Computed values

Within ωB97M-V/C-PCM//B3LYP-D4, the aqueous cleavage of the Si-Ge bond of Si(SiH3)2(OH)-GeH3 (a cluster model of SiGe) by HF (3 further explicit waters, etchant at 1 mol/L, associative path) (remark: this method missed its lab check) is found to have a ΔG(separated reactants → reactant complex) at 25 °C of 24.0 kJ mol⁻¹, a relative Gibbs free energy of TS1 (Si-F bond forming and 2 H transfers, 25 °C, separated reactants set to zero) of 65.2 kJ mol⁻¹, a free-energy difference at 25 °C (first intermediate, an adduct, minus separated reactants) of 61.9 kJ mol⁻¹, a ΔG‡(TS2) with respect to the separated reactants for Si–Ge bond scission at 25 °C of 84.8 kJ mol⁻¹, a Gibbs energy of the 2nd intermediate with respect to the infinitely separated reactants at 25 °C (bond ruptured, new group attached to the centre) of 69.4 kJ mol⁻¹ and a Gibbs energy ΔG of the post-reactive complex relative to the reactants at infinite separation (25 °C) of -66.5 kJ mol⁻¹.

the aqueous cleavage of the Ge-Ge bond of GeH2F-GeH3 (a cluster model of germanium) by HF (3 further explicit waters, etchant at 1 mol/L, associative path) was studied in LC-ωPBE-D3(BJ)/SMD//B3LYP-D4 (remark: this method missed its lab check), where its ΔG(separated reactants → reactant complex) at 25 °C equals 26.6 kJ mol⁻¹, its relative Gibbs energy of the intermediate adduct (25 °C, separated reactants taken as zero) equals 45.4 kJ mol⁻¹, its ΔG(TS2) vs. separated reactants (Ge-Ge breaks, H transfer, 25 °C) equals 148.8 kJ mol⁻¹ and its Gibbs energy ΔG of the post-reactive complex relative to the reactants at infinite separation (25 °C) equals 17.3 kJ mol⁻¹.

Within r²SCAN-D4/SMD//B3LYP-D4, aqueous-phase acidic hydrolysis of the silicon–nitrogen bond by H₃O⁺ in silicon nitride modeled as the Si(NH₂)₂F-NHSiH₃ cluster (no further explicit waters, etchant at 1 mol/L, associative path) (remark: this method missed its lab check; with so few waters the separated reactants lie too high, so the etchant seems too reactive) is found to have a ΔG(separated reactants → reactant complex) at 25 °C of -71.1 kJ mol⁻¹, a Gibbs free energy of the first transition state (Si-O bond formation and H transfer) relative to the separated reactants at 25 °C of -17.9 kJ mol⁻¹, a free-energy difference at 25 °C (first intermediate, an adduct, minus separated reactants) of -141.9 kJ mol⁻¹, a relative free energy of the second transition structure (H transfer) at 25 °C, with the sum of the isolated reactants set to zero of -21.2 kJ mol⁻¹, a relative Gibbs energy of the adduct INT2 (25 °C, separated reactants as zero) of -118.5 kJ mol⁻¹ and a ΔG(separated reactants → Si-N cleavage TS3) at 25 °C of -88.9 kJ mol⁻¹.

hydrolytic Si–N scission by liquid H2O in a Si(NH₂)(OH)₂-N(SiH₃)₂ cluster representing silicon nitride (associative route in pure H₂O, 3 explicit waters in addition to the reactants) was studied in ωB97M-V/SMD//B3LYP-D4 (remark: this method missed its lab check), where its ΔG(separated reactants → reactant complex) at 25 °C equals 19.6 kJ mol⁻¹, its relative Gibbs free energy of TS1 (Si-O bond forming and 2 H transfers, 25 °C, separated reactants set to zero) equals 64.9 kJ mol⁻¹, its free-energy difference at 25 °C (first intermediate, an adduct, minus separated reactants) equals 5.3 kJ mol⁻¹, its relative Gibbs energy of the adduct INT2 (25 °C, separated reactants as zero) equals 61.8 kJ mol⁻¹ and its Gibbs energy ΔG of the post-reactive complex relative to the reactants at infinite separation (25 °C) equals -32.5 kJ mol⁻¹.

the aqueous cleavage of the Zn-O bond of Zn(OH)(H2O)2-OZn(OH)(H2O)2 (a cluster model of an oxide of In, Ga, Zn or Sn, such as IGZO or ITO) by H2O2 (keeping its O-O bond) (3 extra explicit H2O, [etchant] = 1 M, incoming ligand coordinates to the metal first) was studied in LC-ωPBE-D3(BJ)/SMD//B3LYP-D4 (remark: this method missed its lab check; includes the metal's uptake of water; the metal may hold too few waters; forms with a further bridge, which can be much lower, were left out), where its ΔG(separated reactants → reactant complex) at 25 °C equals -6.7 kJ mol⁻¹, its relative Gibbs free energy of TS1 (Zn-O bond forming and 2 H transfers, 25 °C, separated reactants set to zero) equals 9.9 kJ mol⁻¹, its Gibbs free energy change from the separated reactants to the bond-intact intermediate bearing a new non-water ligand on the metal center at 25 °C equals 3.1 kJ mol⁻¹, its ΔG‡(TS2) with respect to the separated reactants for Zn–O bond scission at 25 °C equals 26.1 kJ mol⁻¹ and its Gibbs energy ΔG of the post-reactive complex relative to the reactants at infinite separation (25 °C) equals 10.3 kJ mol⁻¹.

the aqueous cleavage of the Sn-O bond of Sn(OH)3-OSn(OH)3 (a cluster model of SnO2) by oxalic acid (3 further explicit waters, etchant at 1 mol/L, a path on which the metal first binds the new group) was studied in r²SCAN-D4/SMD//B3LYP-D4 (remark: this method missed its lab check; includes the metal's uptake of water; the metal may hold too few waters; forms with a further bridge, which can be much lower, were left out), where its ΔG(separated reactants → reactant complex) at 25 °C equals -55.1 kJ mol⁻¹, its Gibbs free energy of the first transition state (Sn-O bond formation and H transfer) relative to the separated reactants at 25 °C equals -37.7 kJ mol⁻¹, its Gibbs free energy of the first intermediate (bond intact, new non-water ligand on the metal) relative to the separated reactants at 25 °C equals -89.4 kJ mol⁻¹, its relative free energy of the second transition structure (H transfer) at 25 °C, with the sum of the isolated reactants set to zero equals -83.4 kJ mol⁻¹, its Gibbs energy of the 2nd intermediate with respect to the infinitely separated reactants at 25 °C (bond retained, new group other than water coordinated to the metal) equals -81.8 kJ mol⁻¹ and its ΔG(isolated reactants → TS3) at 25 °C with the Sn-O bond forming in TS3 equals -77.6 kJ mol⁻¹.

the aqueous cleavage of the Si-H bond of Si(SiH3)3-H (a cluster model of silicon) by HF with acetic acid (3 further explicit waters, etchant at 1 mol/L, its parts already together, direct path with no adduct) was studied in ωB97M-V/SMD//B3LYP-D4 (remark: this method missed its lab check), where its ΔG(separated reactants → reactant complex) at 25 °C equals 24.2 kJ mol⁻¹, its ΔG(separated reactants → TS) at 25 °C for Si–H rupture accompanied by Si–F formation and 5 H transfers equals 89.2 kJ mol⁻¹ and its Gibbs energy ΔG of the post-reactive complex relative to the reactants at infinite separation (25 °C) equals -23.5 kJ mol⁻¹.

the aqueous cleavage of the Si-Si bond of SiH3-SiH3 (a cluster model of silicon) by NH2O⁻ (3 further explicit waters, etchant at 1 mol/L) was studied in DLPNO-CCSD(T)/CBS//B3LYP-D4 plus ωB97M-V/SMD solvation (remark: this method missed its lab check), where its ΔG(separated reactants → reactant complex) at 25 °C equals 23.6 kJ mol⁻¹ and its Gibbs energy ΔG of the post-reactive complex relative to the reactants at infinite separation (25 °C) equals -74.9 kJ mol⁻¹.

the wet-chemical oxidation of SiGe by aqueous H₂O₂ as modeled at the Si-Si bond of the SiH₂(OH)-Si(SiH₃)₂GeH₃ cluster (with 3 extra water molecules treated explicitly, 1 mol L⁻¹ etchant, oxidation via a multistep mechanism) was studied in PBE0-D3(BJ)/SMD//B3LYP-D4 (remark: this method missed its lab check), where its ΔG(separated reactants → reactant complex) at 25 °C equals 16.3 kJ mol⁻¹, its free-energy difference at 25 °C (first intermediate, an adduct, minus separated reactants) equals 72.5 kJ mol⁻¹, its relative Gibbs energy of the adduct INT2 (25 °C, separated reactants as zero) equals 49.7 kJ mol⁻¹, its Gibbs energy of the third transition state relative to the separated reactants (Si-O forms, Si-Si breaks, O-O breaks and H transfer, 25 °C) equals 70.2 kJ/mol and its Gibbs energy ΔG of the post-reactive complex relative to the reactants at infinite separation (25 °C) equals -457.4 kJ mol⁻¹.

the scission of the germanium–oxygen bond in Ge(OH)₂F-OSiH₃ (a molecular model for the oxide of SiGe) by H₃PO₄ in water (associative pathway, 3 additional explicit waters, etchant concentration 1 mol/L) was studied in ωB97M-V/C-PCM//B3LYP-D4 (remark: this method missed its lab check), where its ΔG(separated reactants → reactant complex) at 25 °C equals 15.3 kJ mol⁻¹, its free energy of the Ge–O bond-forming transition state TS1 relative to the isolated reactants at 25 °C equals 15.4 kJ mol⁻¹, its free-energy difference at 25 °C (first intermediate, an adduct, minus separated reactants) equals -4.2 kJ mol⁻¹, its relative free energy of the second transition structure (H transfer) at 25 °C, with the sum of the isolated reactants set to zero equals 16.2 kJ mol⁻¹, its relative Gibbs energy of the adduct INT2 (25 °C, separated reactants as zero) equals 14.3 kJ mol⁻¹ and its ΔG(separated reactants → Ge-O cleavage TS3) at 25 °C equals 51.3 kJ mol⁻¹.

Within ωB97M-V/C-PCM//B3LYP-D4, the aqueous cleavage of the Si-O bond of SiF2-O in the ring SiF2O(SiH2O)2 (a cluster model of strained SiO2) by water (associative route in pure H₂O, 3 explicit waters in addition to the reactants) (remark: this method missed its lab check) is found to have a ΔG(separated reactants → reactant complex) at 25 °C of 18.9 kJ mol⁻¹, a free energy of the Si–O bond-forming transition state TS1 relative to the isolated reactants at 25 °C of 38.3 kJ mol⁻¹, a free-energy difference at 25 °C (first intermediate, an adduct, minus separated reactants) of 35.2 kJ mol⁻¹, a relative free energy of the second transition structure (H transfer) at 25 °C, with the sum of the isolated reactants set to zero of 43.5 kJ mol⁻¹, a relative Gibbs energy of the adduct INT2 (25 °C, separated reactants as zero) of 44.2 kJ mol⁻¹ and a relative Gibbs energy of TS3 (Si-O scission and H transfer, 25 °C, separated reactants = 0) of 45.5 kJ mol⁻¹.

the Si–Si oxidation reaction between the ClO⁻ anion and the SiH₂(SiH₃)–SiH₃ molecular cluster model of silicon in water (with 3 extra water molecules treated explicitly, 1 mol L⁻¹ etchant, oxidation via a multistep mechanism) was studied in ωB97M-V/C-PCM//B3LYP-D4 (remark: this method missed its lab check), where its ΔG(separated reactants → reactant complex) at 25 °C equals 37.3 kJ mol⁻¹, its free energy of the Si–O bond-forming transition state TS1 relative to the isolated reactants at 25 °C equals 51.8 kJ mol⁻¹, its relative Gibbs energy of the intermediate adduct (25 °C, separated reactants taken as zero) equals 44.2 kJ mol⁻¹, its Gibbs energy of the second transition state relative to the separated reactants (Si-O forms, Si-Si breaks and O-Cl breaks, 25 °C) equals 59.1 kJ/mol and its Gibbs energy ΔG of the post-reactive complex relative to the reactants at infinite separation (25 °C) equals -451.5 kJ mol⁻¹.

aqueous silicon–oxygen bond hydrolysis facilitated by 1,2-diaminoethane in the Si(OSiH₃)₂(CH₃)–OSiH₃ cluster representing a low-κ organosilicate (associative pathway, 3 additional explicit waters, etchant concentration 1 mol/L) was studied in PBE0-D3(BJ)/SMD//B3LYP-D4 (remark: this method missed its lab check), where its ΔG(separated reactants → reactant complex) at 25 °C equals 26.6 kJ mol⁻¹, its Gibbs free energy of the first transition state (Si-O bond formation and H transfer) relative to the separated reactants at 25 °C equals 63.1 kJ mol⁻¹, its relative Gibbs energy of the intermediate adduct (25 °C, separated reactants taken as zero) equals 44.0 kJ mol⁻¹, its ΔG‡(TS2) with respect to the separated reactants for Si–O bond scission at 25 °C equals 57.3 kJ mol⁻¹ and its Gibbs energy ΔG of the post-reactive complex relative to the reactants at infinite separation (25 °C) equals 9.6 kJ mol⁻¹.

Within r²SCAN-D4/SMD//B3LYP-D4, the aqueous cleavage of the Si-O bond of Si(OH)2-O in the ring Si(OH)2O(Si(OH)2O) (a cluster model of strained SiO2) by F⁻ (associative pathway, 3 additional explicit waters, etchant concentration 1 mol/L) (remark: this method missed its lab check) is found to have a ΔG(separated reactants → reactant complex) at 25 °C of -10.4 kJ mol⁻¹, a free energy of the Si–F bond-forming transition state TS1 relative to the isolated reactants at 25 °C of 12.2 kJ mol⁻¹, a relative Gibbs energy of the intermediate adduct (25 °C, separated reactants taken as zero) of -45.5 kJ mol⁻¹, a ΔG‡(TS2) with respect to the separated reactants for Si–O bond scission at 25 °C of -40.1 kJ mol⁻¹ and a Gibbs energy ΔG of the post-reactive complex relative to the reactants at infinite separation (25 °C) of -82.7 kJ mol⁻¹.

the aqueous oxidation of the Si-Si bond of Si(OH)-Si under the dimer of a nine-atom cage cut from Si(100) and capped with H (a cluster model of silicon) by H2O2 (3 further explicit waters, etchant at 1 mol/L, multistep oxidation) was studied in r²SCAN-D4/SMD//B3LYP-D4 (remark: this method missed its lab check), where its ΔG(separated reactants → reactant complex) at 25 °C equals 17.0 kJ mol⁻¹, its Gibbs free energy of the first transition state (Si-O bond formation and H transfer) relative to the separated reactants at 25 °C equals 60.6 kJ mol⁻¹, its relative Gibbs energy of the intermediate adduct (25 °C, separated reactants taken as zero) equals 56.6 kJ mol⁻¹, its Gibbs energy at 25 °C of the 2nd TS (forming bond Si–O, breaking bonds Si–Si and O–O, 3 hydrogen transfers) minus that of the separated reactants equals 52.4 kJ mol⁻¹ and its Gibbs energy ΔG of the post-reactive complex relative to the reactants at infinite separation (25 °C) equals -483.1 kJ mol⁻¹.

the aqueous cleavage of the Si-O bond of Si(OH)3-OB(OH)3⁻ (a cluster model of borosilicate glass) by water (associative route in pure H₂O, 3 explicit waters in addition to the reactants) was studied in ωB97M-V/C-PCM//B3LYP-D4 (remark: this method missed its lab check), where its ΔG(separated reactants → reactant complex) at 25 °C equals -10.4 kJ mol⁻¹, its free-energy difference at 25 °C (first intermediate, an adduct, minus separated reactants) equals 66.9 kJ mol⁻¹, its ΔG(separated reactants → TS2) at 25 °C with 2 H transfers in TS2 equals 107.7 kJ mol⁻¹, its relative Gibbs energy of the adduct INT2 (25 °C, separated reactants as zero) equals 44.2 kJ mol⁻¹, its ΔG(separated reactants → Si-O cleavage TS3) at 25 °C equals 46.9 kJ mol⁻¹ and its Gibbs energy ΔG of the post-reactive complex relative to the reactants at infinite separation (25 °C) equals -5.9 kJ mol⁻¹.